DFT results

With PBEsol, we obtain for Fe2Si8As3P5 (space group P1) (remark: doubtful) an electron band mass of 0.34 m_e.

With r²SCAN, we obtain for a neutral Ni-on-Cr antisite in CrNiP (space group P-62m) (27-atom cell) an average DOS within approximately ±0.4 eV of the Fermi level of 0.467 states/eV per atom, a spin polarization near E_F of 12.70 %, a cell spin magnetic moment of 23.61 μ_B and a highest spin moment of any atom of 3.044 μ_B.